the gas-phase dissociative ionization e⁻ + V(NtBu)H3 → VH3 + NtBu⁺ (rearranged) + 2 e⁻ by PBE0-D3(BJ)//ωB97X-D3(BJ) (remark: not checked against measurements; the double hybrid and the other functionals disagree) -> minimum energy thermochemically required for the reaction at 0 K 9.88 eV
the gas-phase dissociative electron attachment e⁻ + CoCp(PF3) → CoCp + PF3⁻ by PBE0-D3(BJ)//ωB97X-D3(BJ) (remark: not checked against measurements) -> minimum energy thermochemically required for the reaction at 0 K 2.10 eV
gas-phase dissociative ionization e⁻ + Ni(OH)(hfac) → Ni(hfac) + OH⁺ + 2 e⁻, hfac: hexafluoroacetylacetonato by PBE0-D3(BJ)//ωB97X-D3(BJ) (remark: not checked against measurements) -> minimum energy thermochemically required for the reaction at 0 K 16.29 eV
gas-phase dissociative ionization e⁻ + TeMe(SMe) → TeMe + SMe⁺ (rearranged) + 2 e⁻ by B2GP-PLYP-D3(BJ)//ωB97X-D3(BJ) (remark: not checked against measurements) -> minimum energy thermochemically required for the reaction at 0 K 10.02 eV
the gas-phase ion-pair formation e⁻ + Ti(SiMe3)(OMe)3 → Ti(SiMe3)(OMe)2⁺ (rearranged) + OCH3⁻ + e⁻ by PBE0-D3(BJ)//ωB97X-D3(BJ) (remark: not checked against measurements) -> minimum energy thermochemically required for the reaction at 0 K 8.81 eV
gas-phase dissociative ionization e⁻ + Nb(vinyl)Cl4 → Nb(vinyl)Cl3⁺ (rearranged) + Cl + 2 e⁻ by CCSD(T)//ωB97X-D3(BJ) (remark: not checked against measurements; some of this molecule's thresholds have a large triples correction) -> minimum energy thermochemically required for the reaction at 0 K 10.42 eV
gas-phase ion-pair formation e⁻ + HfCl2(NMe2)2 → HfCl2(NMe2)⁻ + NMe2⁺ (rearranged) + e⁻ by B2GP-PLYP-D3(BJ)//ωB97X-D3(BJ) (remark: not checked against measurements) -> minimum energy thermochemically required for the reaction at 0 K 9.14 eV
the gas-phase dissociative electron attachment e⁻ + NiH(iPr-amd) → Ni(iPr-amd)⁻ (rearranged) + H, iPr-amd: N,N'-diisopropylacetamidinato by r²SCAN-D4//ωB97X-D3(BJ) (remark: not checked against measurements; lacks the spin-orbit correction) -> minimum energy thermochemically required for the reaction at 0 K 2.28 eV
gas-phase dissociative ionization e⁻ + Mo(vtms)(CO)5 → Mo(CO)5⁺ + SiMe3(vinyl) + 2 e⁻, vtms: vinyltrimethylsilane by B2GP-PLYP-D3(BJ)//ωB97X-D3(BJ) (remark: not checked against measurements) -> minimum energy thermochemically required for the reaction at 0 K 9.80 eV
gas-phase ion-pair formation e⁻ + Ta(NtBu)Cl → Ta(NtBu)⁺ + Cl⁻ + e⁻ by CCSD(T)//ωB97X-D3(BJ) (remark: not checked against measurements; a ground state's spin is unsure) -> minimum energy thermochemically required for the reaction at 0 K 7.86 eV
the gas-phase dissociative ionization e⁻ + Cr(CO)4(OH2) → Cr(CO)4⁺ + H2O + 2 e⁻ by PBE0-D3(BJ)//ωB97X-D3(BJ) (remark: not checked against measurements; a ground state's spin is unsure) -> minimum energy thermochemically required for the reaction at 0 K 7.91 eV
gas-phase dissociative ionization e⁻ + Ru(allyl)Br(CO) → Ru(allyl)Br + CO⁺ + 2 e⁻ by CCSD(T)//ωB97X-D3(BJ) (remark: not checked against measurements; some of this molecule's thresholds have a large triples correction) -> minimum energy thermochemically required for the reaction at 0 K 16.10 eV
gas-phase ion-pair formation e⁻ + Hf(NMe2)2(OH)2 → Hf(NMe2)(OH)2⁻ + NMe2⁺ (rearranged) + e⁻ by ωB97M-V//ωB97X-D3(BJ) (remark: not checked against measurements) -> minimum energy thermochemically required for the reaction at 0 K 9.40 eV
gas-phase dissociative electron attachment e⁻ + Co(acac)(C2H4) → Co(C2H4)⁻ + acac, acac: acetylacetonato by B2GP-PLYP-D3(BJ)//ωB97X-D3(BJ) (remark: not checked against measurements; spin-contaminated; a ground state's spin is unsure) -> minimum energy thermochemically required for the reaction at 0 K 4.49 eV
the gas-phase dissociative ionization e⁻ + CrCp(CO)2(NO) → CrCp(CO)(NO)⁺ + CO + 2 e⁻ by B2GP-PLYP-D3(BJ)//ωB97X-D3(BJ) (remark: not checked against measurements; the double hybrid and the other functionals disagree; a ground state's spin is unsure) -> minimum energy thermochemically required for the reaction at 0 K 10.85 eV
gas-phase ion-pair formation e⁻ + Hf(MeCp)Me → Hf(MeCp)⁺ + CH3⁻ + e⁻ by CCSD(T)//ωB97X-D3(BJ) (remark: not checked against measurements; a ground state's spin is unsure) -> minimum energy thermochemically required for the reaction at 0 K 8.95 eV
gas-phase dissociative electron attachment e⁻ + Hf(SiCl3)(NMe2)3 → Hf(NMe2)3⁻ + SiCl3 by PBE0-D3(BJ)//ωB97X-D3(BJ) (remark: not checked against measurements) -> minimum energy thermochemically required for the reaction at 0 K 3.39 eV
gas-phase dissociative electron attachment e⁻ + SbCl3(NMe3) → SbCl2(NMe3)⁻ + Cl by r²SCAN-D4//ωB97X-D3(BJ) (remark: not checked against measurements) -> minimum energy thermochemically required for the reaction at 0 K 1.99 eV
gas-phase electron-impact dissociative ionization e + MnH(CO)4 → MnH(CO)3⁺ + CO + 2e by CCSD(T)//ωB97X-D3(BJ) (remark: not checked against measurements; a large triples correction; a ground state's spin is unsure) -> minimum energy thermochemically required for the reaction at 0 K 8.69 eV
the gas-phase ion-pair formation e⁻ + Se(NH2)(NHtBu) → Se(NH2)⁻ + NHtBu⁺ (rearranged) + e⁻ by r²SCAN-D4//ωB97X-D3(BJ) (remark: not checked against measurements) -> minimum energy thermochemically required for the reaction at 0 K 5.74 eV
gas-phase dissociative ionization e⁻ + CoCp(CO)(SMe2) → CoCp(SMe2)⁺ + CO + 2 e⁻ by ωB97M-V//ωB97X-D3(BJ) (remark: not checked against measurements; a ground state's spin is unsure) -> minimum energy thermochemically required for the reaction at 0 K 6.85 eV
the gas-phase dissociative electron attachment e⁻ + Te(OH)(OtBu) → Te(OH) + OtBu⁻ by PBE0-D3(BJ)//ωB97X-D3(BJ) (remark: not checked against measurements) -> minimum energy thermochemically required for the reaction at 0 K 0.68 eV
gas-phase dissociative electron attachment e⁻ + Pt(vtms)(CO)2 → Pt(vtms)(CO)⁻ + CO, vtms: vinyltrimethylsilane by r²SCAN-D4//ωB97X-D3(BJ) (remark: not checked against measurements) -> minimum energy thermochemically required for the reaction at 0 K 0.49 eV
gas-phase dissociative electron attachment e⁻ + Ti(CH2Ph)Cl3 → Ti(CH2Ph)Cl2⁻ + Cl by B2GP-PLYP-D3(BJ)//ωB97X-D3(BJ) (remark: not checked against measurements) -> minimum energy thermochemically required for the reaction at 0 K 2.73 eV
gas-phase dissociative ionization e⁻ + AsMe2(NiPr2) → AsMe(NiPr2)⁺ + CH3 + 2 e⁻ by ωB97M-V//ωB97X-D3(BJ) (remark: not checked against measurements) -> minimum energy thermochemically required for the reaction at 0 K 8.72 eV
gas-phase electron-impact dissociative ionization WCl4(NH2) + e⁻ → NH2⁺ + WCl4 + 2e⁻ by CCSD(T)//ωB97X-D3(BJ) (remark: not checked against measurements) -> minimum energy thermochemically required for the reaction at 0 K 14.28 eV
gas-phase dissociative ionization e⁻ + CoCp(CO)(NCMe) → CoCp(CO)⁺ + MeCN + 2 e⁻, NCMe: acetonitrile by r²SCAN-D4//ωB97X-D3(BJ) (remark: not checked against measurements; a ground state's spin is unsure) -> minimum energy thermochemically required for the reaction at 0 K 8.47 eV
gas-phase dissociative ionization e⁻ + AsMe2(NEt2) → AsMe(NEt2) + CH3⁺ + 2 e⁻ by CCSD(T)//ωB97X-D3(BJ) (remark: not checked against measurements) -> minimum energy thermochemically required for the reaction at 0 K 12.40 eV
gas-phase dissociative electron attachment e⁻ + Zr(SiH3)(NMe2)3 → Zr(NMe2)3 + SiH3⁻ by B2GP-PLYP-D3(BJ)//ωB97X-D3(BJ) (remark: not checked against measurements) -> minimum energy thermochemically required for the reaction at 0 K 1.71 eV
gas-phase dissociative electron attachment e⁻ + SeH(OSiMe3) → Se(OSiMe3) + H⁻ by PBE0-D3(BJ)//ωB97X-D3(BJ) (remark: not checked against measurements) -> minimum energy thermochemically required for the reaction at 0 K 2.30 eV
gas-phase dissociative electron attachment e⁻ + Mg(NEt2)(OH) → Mg(OH)⁻ + NEt2 by CCSD(T)//ωB97X-D3(BJ) (remark: not checked against measurements) -> minimum energy thermochemically required for the reaction at 0 K 1.94 eV
gas-phase ion-pair formation e⁻ + Ti(OMe)4(NHMe2) → Ti(OMe)4⁻ + HNMe2⁺ + e⁻ by B2GP-PLYP-D3(BJ)//ωB97X-D3(BJ) (remark: not checked against measurements) -> minimum energy thermochemically required for the reaction at 0 K 8.66 eV